Computed values

Compound	Symmetry	System	Theory	Remark	Result	experiment
MgSnZn8O10	P-4, no. 81	-	mBJ	-	mean electron effective mass 0.57 electron masses	-
Au5CuSn6	P-3m1, no. 164	-	SevenNet-l3i5 (machine-learned potential)	-	shear modulus (Hill average) 14.70 GPa; Young's modulus (Hill average) 41.19 GPa; elastic constant C11 88.53 GPa; elastic constant C12 62.18 GPa; elastic constant C13 58.28 GPa; elastic constant C33 87.79 GPa	-
AgCu (11-20)	R-3m, no. 166	d_slab = 5.5 Å	DFT-PBEsol	-	work function 4.40 eV	-
Co2PBr (11-20)	P-6m2, no. 187	d_slab = 9.6 Å	DFT-PBEsol	-	surface energy 0.78 J/m²	-
VMnN	I4_1md, no. 109	-	DFT (LDA)	-	largest spin moment on one atom 1.431 μB	-
In6AlGaN8	Cm	-	PET-OMat-S (machine-learned potential)	-	formation energy 0.10 eV per atom	-
zinc-blende CdS	F-43m	(110) surface, 6.2 Å film	DFT (LDA)	-	electron affinity 4.02 eV	CdS (P63mc): electron affinity 4.5 eV
Au4Ag	C2/m, no. 12	-	PET-MAD-S 1.6 (machine-learned potential)	-	volume 17.7 Å³ per atom	-
ordered NiCl1.5Br0.5	C2/m, no. 12	-	rev-vdW-DF2	-	volume 20.5 Å³ per atom	-
ordered Ta0.5Nb0.5C	P-6m2, no. 187	-	MACE-MPA-0 (machine-learned potential)	-	shear modulus (Hill average) 152.1 GPa; Young's modulus (Hill average) 396.3 GPa; elastic constant C11 605.5 GPa; elastic constant C12 258.9 GPa; elastic constant C13 222.5 GPa; elastic constant C33 441.5 GPa	-
Sr2CaF6	P-3m1	(11-20) surface, 3.9 Å film	DFT (LDA)	-	electron affinity 1.39 eV	-
Li2Pt3B (001)	P4_332, no. 212	d_slab = 10.1 Å	r²SCAN+rVV10	doubtful: it includes the strain energy of another functional's geometry	surface energy 1.74 J/m²	-
ordered SnSe0.5Te0.5 (11-20)	R-3m, no. 166	d_slab = 4.3 Å	DFT (LDA)	-	ionization potential 5.04 eV	-
Ga3AsSb2	P3m1, no. 156	Sb-site S (S_{Sb}) (site 1 of 2), biaxial ε∥ = +3% in (0001) ({111} in cubic indices), 1/8 substitution	PET-OMAD-S (machine-learned potential)	-	substitution energy -0.45 eV	-
SnSSe	-	sheet	DFT-PBE	-	lattice constant a 3.785 Å; height between the outermost atoms 3.074 Å	-
Ti2AgIn (110)	P4mm, no. 99	d_slab = 9.3 Å	RPBE	-	density of states within about 0.2 eV of the Fermi level 1.192 states/eV per atom	-
Ag2CeYSe4	C2/m, no. 12	-	DFT-PBEsol	-	shortest distance between two atoms 2.779 Å	-
ordered Ga0.5In0.5Sb (11-20)	P3m1, no. 156	d_slab = 4.5 Å	DFT-PBE	-	surface energy 0.28 J/m²	-
α-zirconium	-	substitutional Hf dopant (Hf_{Zr}), on 1 of 36 sublattice sites	DFT (LDA)	-	lattice constant a 3.155 Å; lattice constant c 5.069 Å; mean distance from the doped site to its 12 nearest neighbours 3.127 Å; change in volume per atom -0.102 %	-
VCr2O6 (001)	P4_2/mnm, no. 136	d_slab = 4.3 Å	rSCAN	-	largest spin moment on one atom 2.252 μB	-
Zr2VW3Si3	Amm2, no. 38	-	DFT-r2SCAN	-	density of states within about 0.4 eV of the Fermi level 0.658 states/eV per atom; energy of mixing from ZrWSi and VWSi in the P-62m structure 33.37 meV/atom	-
TaMo3S8	P-6m2, no. 187	-	r²SCAN+D3(BJ)	-	formation energy -1.09 eV per atom	-
ordered Sn0.5Ge0.5 (10-10)	P6_3mc, no. 186	H-terminated 3.7 Å slab	DFT-r2SCAN	-	ionization potential 4.97 eV	-
ordered Al0.375In0.625N	Cm, no. 8	-	PET-OMat-S (machine-learned potential)	-	formation energy -0.48 eV per atom	-
barium tritelluride (BaTe3)	P-42_1m, no. 113	(100) surface, d_slab = 11.9 Å	DFT-PBE	-	electron affinity 3.26 eV	-
ordered Sc0.8In0.2N	I4/m, no. 87	-	DFT-PBE	-	lowest optical phonon at the zone centre (negative if imaginary) 160.7 cm⁻¹; mean electronic relative permittivity 9.956; long-wavelength refractive index (mean over directions) 3.155	-
Ag6InSn	P4/mmm, no. 123	neutral Ag-site vacancy (V_{Ag}) (next to 8 Ag and 4 Sn), 32-atom supercell, elemental reference states	DFT-PBE	doubtful: it includes the strain energy of another functional's geometry	formation energy 0.26 eV	-
titanium orthosilicate (TiSiO4)	C2, no. 5	Ti-site Nb (Nb_{Ti}), on 1 of 6 sublattice sites	DFT-PBEsol	-	lattice constant a 5.662 Å; lattice constant b 9.634 Å; lattice constant c 9.065 Å; mean distance from the doped site to its 4 nearest neighbours 1.878 Å; change in volume per atom 0.492 %	-
ordered Al0.5Ga0.5As0.5Sb0.5	Pm, no. 6	-	DFT-PBE	-	mean distance from As to its 4 nearest neighbours 2.542 Å	-
AuGa	-	(001)-oriented slab, ~13 Å thick, outermost Ga replaced by Al	DFT-PBE	-	density of states within about 0.2 eV of the Fermi level 0.348 states/eV per atom	-
ordered PtSe1.5S0.5	-	isolated sheet	SevenNet-l3i5 (machine-learned potential)	doubtful: the cell and its end members may not have kept one structure	energy of mixing from PtS2 and PtSe2 as such sheets 2.099 meV/atom	-
ZnSe	I-4m2	under +1.2% of biaxial strain in the (001) plane	HSE06@PBE	-	theoretical widest gap near the Fermi level 2.251 eV; theoretical gap between filled and empty levels 2.251 eV	unstrained ZnSe (F-43m): band gap 2.7 eV (bulk)